{"compound": "Mo", "space_group": "Im-3m", "system": "interstitial-substitutional O-S pair (S on the Mo site), 108-site supercell, 4.09 Å apart, sharing 1 host neighbour, O beside 5 Mo", "method": "DFT-r2SCAN", "relaxation volume difference ΔΩ_rel (pair minus sum of isolated defects) [Å³]": -0.7, "max. displacement of a matrix atom [Å]": 0.84, "net Bader charge of oxygen [e]": -1.25, "shortest oxygen-molybdenum distance [Å]": 2.03, "net Bader charge of sulfur [e]": -1.09, "shortest sulfur-molybdenum distance [Å]": 2.31}
{"compound": "Ru", "space_group": "P63/mmc", "system": "C-N interstitial pair, 96-site supercell, 4.29 Å apart, sharing no host neighbours, C beside 6 Ru, N beside 6 Ru", "method": "DFT-r2SCAN", "relaxation volume difference ΔΩ_rel (pair minus sum of isolated defects) [Å³]": 0.2, "max. displacement of a matrix atom [Å]": 0.13, "net Bader charge of carbon [e]": -0.84, "shortest carbon-ruthenium distance [Å]": 2.00, "net Bader charge of nitrogen [e]": -1.09, "shortest nitrogen-ruthenium distance [Å]": 2.01}